{"compound": "hydroxylated α-Al2O3(0001), with 15.3 bridging OH per nm²", "system": "reaction O-H* + Sn(tBu)(NMe2)3 → O-Sn(tBu)(NMe2)2* + HNMe2 (first ligand exchange), 1.37 nm² cell", "method": "r2SCAN+rVV10", "remark": "other bonds change too", "d(Sn–O) of the new bond in the product [Å]": 1.98}